Computed values

At the HSE06 on r2SCAN geometries level, an O atom (bonded to 2 In and 2 Ga; 3.04 Å from the defect) at interstitial H (charge -1; as a hydroxyl; nearest metals Ga at 2.4 Å, Ga at 2.4 Å, In at 2.6 Å, In at 2.7 Å and In at 2.9 Å) in amorphous InGaZnO4 (cooled at 3 K/ps) (remark: such values missed their lab check; a learned potential made the glass; metals trap two of the electrons, and in HSE06 such forms are almost never as stable as charge +1) shows a ¹⁷O quadrupole coupling C_Q (eQV_zz/h) of 2.15 MHz. At the rev-vdW-DF2 level, the band of the rock of NH2 bonded to Si (the higher in wavenumber of 2 such; one mode per cell) at the reacting site after the step N-H* + MoO2Cl2 → N-MoO2Cl* + HCl on Si(100)-(2×1), with one NH2 and one H on each dimer, and every NH2 on the same side of the row (1.2 nm² cell) (remark: not checked against measurements; the product may have lower forms) shows an infrared band strength per cell for out-of-plane polarisation of 0.1 km/mol. According to LC-ωPBE-D3(BJ)/SMD//B3LYP-D4 with no outer waters, the aqueous conversion of [Mn(C6H4N3)(H2O)5]⁺ (octahedral, sextet, ligand bound by 1 ring N) to [Mn(C6H4N3)(H2O)4]⁺ (trigonal bipyramidal, sextet, ligand bound by 1 ring N) (balanced by liquid water; ligand, in any protonation state: benzotriazole) (remark: not checked against measurements; a structure keeps a stray imaginary mode) has a Gibbs energy change under standard-state conditions at 25 °C of 6.4 kJ/mol. According to r2SCAN-D4/SMD//B3LYP-D4, the aqueous-phase reaction of F⁻ with SiH2(SiH3)-SiH3 (Si cluster model) that breaks the Si-Si bond (1 further explicit water, etchant at 1 mol/L, associative path) (remark: this method missed its lab check; no saddle was found, so a constrained structure stands in for it; with so few waters the separated reactants lie too high, so the etchant seems too reactive) has a free energy of the Si–O bond-forming transition state TS3 relative to the isolated reactants at 25 °C of 64.6 kJ/mol. At the DFT-r2SCAN level, an O atom (bonded to 3 In and 1 Ga; 2.98 Å from the defect) at an O vacancy (charge +2; the missing O was bonded to 1 In and 2 Ga; nearest metals Ga at 2.0 Å, Ga at 2.1 Å, In at 2.2 Å, Ga at 3.2 Å and In at 3.2 Å) in amorphous ternary oxide containing indium and gallium in a mole ratio of 3 to 1 (remark: not checked against measurements; a learned potential made the glass; without the cell's charged background, about 0.2 eV higher per unit of positive charge; with the core hole its sign may differ) shows an initial-state O 1s core-level shift (CLS) from the mean O binding energy in the defect-free film of 0.72 eV and an initial-state ΔBE(O 1s) vs. the same atom without the defect of -0.01 eV. At the HSE06 + Boltzmann transport with a constant mean free path level, Mo2BC (Cmcm) (r2SCAN structure, axes c < a < b) (remark: the same calculation in r2SCAN missed its lab check; the lattice has imaginary phonons at 295 K in one or more functionals; so anisotropic that a polycrystal's value can lie far from the mean) shows a Hall carrier density at 295 K from the absolute value of the average Hall coefficient of 3.06 ×10²² cm⁻³ and a Hall mobility per nm of mean free path at 295 K of 1.79 cm²/(V s). At the ωB97M-V without VV10//ωB97X-D3(BJ) level, gaseous Ru(CO)2(PF3) (name: dicarbonyl(trifluorophosphine)ruthenium) shows a magnitude of the dipole moment of 2.59 D. At the HSE06 on r2SCAN geometries level, an H atom (neighbours In at 1.80 Å (which has 4 O); nearest O at 2.62 and 2.65 Å) at interstitial H (charge -1; as H on metal; nearest metals In at 1.8 Å, Ga at 2.4 Å, In at 2.6 Å, In at 3.2 Å and Zn at 3.4 Å) in a-InGaZnO (In:Ga:Zn = 2:1:1) (remark: such values missed their lab check, which had only other elements; a learned potential made the glass; usually not the lowest form at this charge; includes a lasting rearrangement of the glass) shows a quadrupolar coupling C_Q(²H) of 0.053 MHz and an EFG asymmetry parameter η of 0.09.